Crystal  Space group  Method  Result
KCu2AsS4  I-42m  HSE  calculated minimum direct band gap 1.88 eV
LiBO2  Pca21  r2SCAN, for one domain at 0 K  absolute value of the piezoelectric charge constant d_33 along the c axis 3.0 pC/N
rhombohedral RbPt2Se3  R-3m  r2SCAN+rVV10  calculated Kane energy E_P of the lowest direct interband transition 0.32 eV; calculated offset of the absorption edge above E_g 0.13 eV
orthorhombic SrPd2H3  Immm  r²SCAN  atomic volume 11.8 Å^3/atom
Sc2B  R-3m  r2SCAN, from the Fermi surface  mean plasma frequency 2.65 eV
Ru2InGa3  C2  r²SCAN  atomic volume 15.2 Å^3/atom
Zr2PtN  Cmcm  r²SCAN  net spin moment 0.00 μ_B/atom
NiAuSb2  P-3m1  r²SCAN  mass per unit volume 10.18 g/cm³; E_hull (compound itself excluded from the hull) 12 meV per atom; cohesive energy 3.43 eV atom⁻¹; N(E_F) 0.40 per eV per atom